Calculated properties

| Formula | Symmetry | System | Functional | Remark | Substitution energy E_sub [eV] |
|---|---|---|---|---|---|
| niobium monosulfide | P-3m1 | Li_{Nb}, 1-in-18 replacement | vdW-DF-C09 | doubtful: it includes the strain energy of another functional's geometry | -0.76 |
| Sr2IrAuC | P4/mmm | Si substituting for C, 1 in 6 | SevenNet-0 (machine-learned potential) | - | 1.33 |
| calcium orthostannate | Pbam | Na_{Ca}, 1-in-8 replacement | MS1 | doubtful: it includes the strain energy of another functional's geometry | 4.82 |
| V-Rh-Cu compound V6RhCu | Pm-3 | Pt_{Rh}, 1-in-4 replacement | DFT-PBEsol | - | -0.47 |
| Cs2TaSBr5 | I4mm | Cl_{Br} (site 2 of 2), 1-in-20 replacement | DFT-HSE06 | doubtful: it includes the strain energy of another functional's geometry | -0.39 |
| ScAu5 | P-62m | Ga substituting for Au (next to 10 Au and 2 Sc), 1 in 30 | PET-MAD-S 1.6 (machine-learned potential) | - | -0.33 |
| monoclinic indium germanate | - | W_{In}, 1-in-6 replacement | DFT-PBEsol | doubtful | 1.53 |
| titanium aluminide | Pmma | Zr_{Ti} (next to 6 Al and 6 Ti), 1-in-16 replacement | vdW-DF3-opt2 | doubtful: it includes the strain energy of another functional's geometry | 0.21 |